{"formula": "C14H8S4", "sg": "Cc", "xc": "r2SCAN+rVV10", "hole mass (at 11° from [10−1]) [m_e]": 4.4, "hole mass (at 27° from [101]) [m_e]": 24, "hole mass (along b) [m_e]": 46}
{"formula": "BaSrZnTe3", "sg": "Pnma", "xc": "r2SCAN+rVV10", "calculated band gap [eV]": 1.7}
{"formula": "Ca(N3)2·2H2O", "sg": "P2_1/c", "xc": "r2SCAN+rVV10", "bulk modulus [GPa]": 45}
{"formula": "Ca3SnI8 (calcium tin iodide)", "sg": "R-3m", "xc": "HSE06 hybrid DFT", "calculated band gap [eV]": 2.7}
{"formula": "Au-In-Sn-Bi compound Au4In2SnBi", "sg": "Fmmm", "xc": "r2SCAN meta-GGA", "nearest neighbours (Au–Sn) [Å]": 2.78, "nearest neighbours (Au–Bi) [Å]": 2.87, "nearest neighbours (Au–In) [Å]": 2.87}
{"formula": "Co2ZnC (cobalt zinc carbide)", "sg": "R-3m", "xc": "r2SCAN meta-GGA", "nearest neighbours (Co–C) [Å]": 1.89, "nearest neighbours (Co–Zn) [Å]": 2.59}
{"formula": "Dy-Pd-Ga compound Dy4PdGa12", "sg": "Im-3m", "xc": "r2SCAN meta-GGA", "shear modulus [GPa]": 60.3, "Young's modulus [GPa]": 147, "Poisson ratio": 0.22, "density [g/cm³]": 8.46, "hydrostatic bulk modulus [GPa]": 88.3, "universal anisotropy index": 0.01}
{"formula": "MnPO4", "sg": "C2/c", "xc": "r2SCAN+U", "nearest neighbours (P–O) [Å]": 1.50, "nearest neighbours (Mn–O) [Å]": 1.83}